Simulation summary

| Crystal | Symmetry | Theory | Enthalpy of formation [eV per atom] |
|---|---|---|---|
| scandium rhodium silicide ScRhSi2 | #62 | r²SCAN | -0.95 |